First-principles data

compound & space group & case & method & vacuum work function [eV] \\
\hline
(010)-oriented FeCo$_3$Pd$_3$ surface & Imm2 & 7.1 Å film & DFT-r2SCAN & 4.46 \\